Relaxed structures from a DFT study of the gas-phase protolysis NbHF4 + H2 → NbH2F3 + HF

They can include metastable forms and fragments. Learned potentials proposed many of the starting structures.

The products' complex (4 F, 3 H and 1 Nb atoms, singlet), relaxed in ωB97X-D3(BJ):
8
pbc="F F F"
Nb -0.373 0.269 -0.275
F -1.918 0.157 -1.336
F -0.179 -1.613 -0.315
F -0.737 1.517 1.03
F 0.809 -0.53 1.725
H 0.099 1.221 -1.61
H 1.313 0.385 -0.65
H 0.986 -1.405 1.431
